DFT results

Fe<sub>8</sub>NiGa<sub>3</sub> (space group C2), large pair separation by rMS-RPBEl -> average DOS within approximately ±0.4 eV of the Fermi level 0.622 states/eV per atom, spin polarization around the Fermi energy -37.79 %, total spin moment per cell 38.6 μB, largest on-site spin moment 2.489 μB
MnGaGe (space group P4/nmm), Li<sub>Ga</sub> center, 1 of 8 replaced by DFT (PBEsol) -> average DOS within approximately ±0.4 eV of the Fermi level 0.488 states/eV per atom, spin polarization around the Fermi energy -25.44 %, total spin moment per cell 14.92 μB, largest on-site spin moment 1.941 μB
WHg<sub>2</sub>TlF<sub>6</sub> (space group Immm), S<sub>F</sub> center (site 1 of 2), 1 of 18 replaced by r2SCAN meta-GGA -> average DOS within approximately ±0.4 eV of the Fermi level 0.765 states/eV per atom
Nb2TiMoC4 (space group I-4m2) by r2SCAN+D3(BJ)-ATM -> average DOS within approximately ±0.2 eV of the Fermi level 0.392 states/eV per atom